Computed values

compound	case	functional	remark	result
gaseous BMe(CH2SiMe3)	name: methyl(trimethylsilylmethyl)boron	ωB97M-V//ωB97X-D3(BJ)	not checked against measurements	EA_adiab 0.14 eV
gaseous Hf(CF3)(NMe2)2	name: bis(dimethylamido)(trifluoromethyl)hafnium	ωB97M-V//ωB97X-D3(BJ)	not checked against measurements	EA_adiab 0.50 eV
gaseous Al(EtCp)Me2	name: (ethylcyclopentadienyl)dimethylaluminium	CCSD(T)//ωB97X-D3(BJ)	not checked against measurements; the ion is at best metastable	adiabatic electron affinity EA_ad (anion undergoes rearrangement) 0.04 eV; vertical detachment energy of the rearranged anion 1.12 eV
gaseous Sb(NEtMe)2(OH)	name: bis(ethylmethylamido)(hydroxo)antimony	r2SCAN-D4//ωB97X-D3(BJ)	not checked against measurements; the ion is at best metastable	EA_adiab 0.08 eV; vertical detachment energy of the anion 1.21 eV